DFT results

reaction of adsorbed MoOCl3 with adsorbed Si to give adsorbed MoOCl2 and adsorbed SiCl on Mo(110) pre-covered with 10.7 Si atoms per nm², 1.12 nm² surface supercell; RPBE//rev-vdW-DF2 (remark: the surface itself rearranges; an adsorbed state may be short-lived); E_a relative to separately adsorbed reactants: 0.00 eV
the reaction Ta(CH3O)5(NH2)* + H* → Ta(CH3O)4(NH2)* + CH3OH* on N-terminated ε-TaN(10-11); r²SCAN+rVV10//rev-vdW-DF2 (remark: the same calculation in rev-vdW-DF2 missed its lab check); E_a relative to separately adsorbed reactants: 2.21 eV